First-principles data

r2SCAN run on Hg2SiGe2 (Cm) finished: theoretical band gap = 0.00 eV
PBEsol+DMFT run on TaCo4Al5 (P4/mmm) finished: theoretical band gap = 0.00 eV
BEEF-vdW run on Fe3Co (P2/m) finished: theoretical band gap = 0.00 eV
B1WC run on BeHg4Se5 (I-4), -0.8% biaxial strain in the (100) plane finished: theoretical band gap = 0.51 eV
r2SCAN+rVV10 run on Ir7Ni2 (P-31m) finished: theoretical band gap = 0.00 eV
r2SCAN run on InAlSb2 (R3m), -1% biaxial strain in the (0001) plane finished: theoretical band gap = 0.88 eV
r2SCAN run on Mg4Hg3Se3Te4 (R3m), on the lattice of Cd4Hg3Se3Te4 finished: theoretical band gap = 0.49 eV
GW (G0W0@PBE) run on ZnSe (zinc selenide) (P63mc), -2.4% uniaxial strain along [11-20] finished: theoretical band gap = 2.40 eV; vs measured: unstrained ZnSe (phase not stated): band gap = 2.7 eV (300 K, direct; zincblende and wurtzite not distinguished)
r2SCAN run on AlIn2GaP3Sb (Pm), -0.8% biaxial strain in the (001) plane finished: theoretical band gap = 0.79 eV
PBEsol+DMFT run on MnFe4Pd2Ni (P4/mmm), -1.2% uniaxial strain along [100] finished: theoretical band gap = 0.00 eV
r2SCAN-L run on Zr3Ru2Pt (P4/mmm) finished: theoretical band gap = 0.00 eV
optB86b-vdW run on SrAg2AlSe4 (I222) finished: theoretical band gap = 0.00 eV